Simulation summary

| compound | symmetry | method | Curie-Weiss temperature θ<sub>CW</sub> [K] |
|---|---|---|---|
| CaYMo<sub>2</sub>O<sub>6</sub> | Pm, #6 | r²SCAN+U | -100 |